{"formula": "SrCN2 (11-20) (R-3m) with a RbF (100) (Fm-3m) overlayer", "xc": "r2SCAN+rVV10 with HSE06 band edges", "barrier height for holes going from RbF to SrCN2 [eV]": -3.50, "barrier height for electrons going from SrCN2 to RbF [eV]": -0.164}
{"formula": "ZrGeTe4 (010) (Cmc2_1) with a ZnSe (110) (F-43m) overlayer", "xc": "r2SCAN+rVV10 with HSE06 band edges", "barrier height for holes going from ZnSe to ZrGeTe4 [eV]": -0.863, "barrier height for electrons going from ZrGeTe4 to ZnSe [eV]": 0.840}
{"formula": "WS2 (0001) (P6_3/mmc) with a Si3N4 (10-10) (P31c) overlayer", "xc": "r2SCAN+rVV10 with HSE06 band edges", "barrier height for holes going from Si3N4 to WS2 [eV]": -0.162, "barrier height for electrons going from WS2 to Si3N4 [eV]": 4.48}
{"formula": "I41/amd TiO2(101) on F-43m BeSe(110)", "xc": "r2SCAN+rVV10 with HSE06 band edges", "barrier height for holes going from TiO2 to BeSe [eV]": -2.97, "barrier height for electrons going from BeSe to TiO2 [eV]": -2.71}
{"formula": "Sm2O2S (01-11) (P-3m1) with a BiOBr (001) (P4/nmm) overlayer", "xc": "r2SCAN+rVV10 with HSE06 band edges", "remark": "4f levels left out", "barrier height for holes going from BiOBr to Sm2O2S [eV]": -2.28, "barrier height for electrons going from Sm2O2S to BiOBr [eV]": -3.41}
{"formula": "Fd-3m ZnGa2O4(111) on 6H SiC(0001)B", "xc": "r2SCAN+rVV10 with HSE06 band edges", "barrier height for holes going from ZnGa2O4 to SiC [eV]": -3.91, "barrier height for electrons going from SiC to ZnGa2O4 [eV]": -2.41}
{"formula": "InGaZnO4 (11-20) (R3m) with a SrS (100) (Fm-3m) overlayer", "xc": "r2SCAN+rVV10 with HSE06 band edges", "barrier height for holes going from SrS to InGaZnO4 [eV]": 0.838, "barrier height for electrons going from InGaZnO4 to SrS [eV]": 1.27}
{"formula": "Pnma CaTiO3(001) on P21/c LaTaO4(100)", "xc": "r2SCAN+rVV10 with HSE06 band edges", "barrier height for holes going from CaTiO3 to LaTaO4 [eV]": -0.217, "barrier height for electrons going from LaTaO4 to CaTiO3 [eV]": -1.29}
{"formula": "MgBr2 (0001) (P-3m1) with a Na2O (111) (Fm-3m) overlayer", "xc": "r2SCAN+rVV10 with HSE06 band edges", "barrier height for holes going from Na2O to MgBr2 [eV]": 4.00, "barrier height for electrons going from MgBr2 to Na2O [eV]": 2.14}
{"formula": "Ba2ZnN2 (001) (I4/mmm) with an AgAlS2 (101) (I-42d) overlayer", "xc": "r2SCAN+rVV10 with HSE06 band edges", "barrier height for holes going from AgAlS2 to Ba2ZnN2 [eV]": -2.38, "barrier height for electrons going from Ba2ZnN2 to AgAlS2 [eV]": -0.372}
{"formula": "HfO2 (100) (Pca2_1) with a ZrO2 (001) (P4_2/nmc) overlayer", "xc": "r2SCAN+rVV10 with HSE06 band edges", "barrier height for holes going from ZrO2 to HfO2 [eV]": -0.219, "barrier height for electrons going from HfO2 to ZrO2 [eV]": -0.567}
{"formula": "BN (0001) (P6_3/mmc) with an AlN (10-10) (P6_3mc) overlayer", "xc": "r2SCAN+rVV10 with HSE06 band edges", "barrier height for holes going from AlN to BN [eV]": -0.0465, "barrier height for electrons going from BN to AlN [eV]": 0.0808}
{"formula": "Pm-3m RbCaF3(100) on I4/mmm Rb2CaH4(001), fit 2", "xc": "r2SCAN+rVV10 with HSE06 band edges", "barrier height for holes going from RbCaF3 to Rb2CaH4 [eV]": -4.18, "barrier height for electrons going from Rb2CaH4 to RbCaF3 [eV]": 0.110}
{"formula": "Ag2ZnSiS4 (010) (Pc) with a BaSe (100) (Fm-3m) overlayer", "xc": "r2SCAN+rVV10 with HSE06 band edges", "barrier height for holes going from BaSe to Ag2ZnSiS4 [eV]": 0.616, "barrier height for electrons going from Ag2ZnSiS4 to BaSe [eV]": 0.303}
{"formula": "GdTaO4 (010) (P2/c) with an YF3 (101) (Pnma) overlayer", "xc": "r2SCAN+rVV10 with HSE06 band edges", "remark": "4f levels left out", "barrier height for holes going from YF3 to GdTaO4 [eV]": -2.01, "barrier height for electrons going from GdTaO4 to YF3 [eV]": 2.70}
{"formula": "SrO (100) (Fm-3m) with a NaCl (100) (Fm-3m) overlayer", "xc": "r2SCAN+rVV10 with HSE06 band edges", "barrier height for holes going from NaCl to SrO [eV]": -2.64, "barrier height for electrons going from SrO to NaCl [eV]": -0.734}
{"formula": "BN (110) (F-43m) with a Bi2TeO6 (010) (Cmce) overlayer", "xc": "r2SCAN+rVV10 with HSE06 band edges", "barrier height for holes going from Bi2TeO6 to BN [eV]": -0.608, "barrier height for electrons going from BN to Bi2TeO6 [eV]": -3.43}
{"formula": "HfSiO4 (101) (I4_1/amd) with a CdTe (110) (F-43m) overlayer", "xc": "r2SCAN+rVV10 with HSE06 band edges", "barrier height for holes going from CdTe to HfSiO4 [eV]": 2.23, "barrier height for electrons going from HfSiO4 to CdTe [eV]": -3.77}
{"formula": "Mg2PN3 (100) (Cmc2_1) with a CdSe (110) (F-43m) overlayer", "xc": "r2SCAN+rVV10 with HSE06 band edges", "barrier height for holes going from CdSe to Mg2PN3 [eV]": 0.00509, "barrier height for electrons going from Mg2PN3 to CdSe [eV]": -3.75}
{"formula": "Ag2ZnSnS4 (001) (I-42m) with a TiO2 (112) (I4_1/amd) overlayer", "xc": "r2SCAN+rVV10 with HSE06 band edges", "barrier height for holes going from TiO2 to Ag2ZnSnS4 [eV]": -2.84, "barrier height for electrons going from Ag2ZnSnS4 to TiO2 [eV]": -0.574}
{"formula": "Cu3TaS4 (110) (P-43m) with a ZnS (110) (F-43m) overlayer", "xc": "r2SCAN+rVV10 with HSE06 band edges", "barrier height for holes going from ZnS to Cu3TaS4 [eV]": -0.873, "barrier height for electrons going from Cu3TaS4 to ZnS [eV]": -0.316}
{"formula": "Fm-3m K2Se(110) on P21/c Ba2TiO4(10-1)", "xc": "r2SCAN+rVV10 with HSE06 band edges", "barrier height for holes going from K2Se to Ba2TiO4 [eV]": 1.63, "barrier height for electrons going from Ba2TiO4 to K2Se [eV]": -1.18}
{"formula": "LiBr (100) (Fm-3m) with a NaCl (100) (Fm-3m) overlayer", "xc": "r2SCAN+rVV10 with HSE06 band edges", "barrier height for holes going from NaCl to LiBr [eV]": -1.71, "barrier height for electrons going from LiBr to NaCl [eV]": -1.15}
{"formula": "YScO3 (001) (Pnma) with a CaSnO3 (100) (Pnma) overlayer, fit 4", "xc": "r2SCAN+rVV10 with HSE06 band edges", "barrier height for holes going from CaSnO3 to YScO3 [eV]": -1.12, "barrier height for electrons going from YScO3 to CaSnO3 [eV]": -3.21}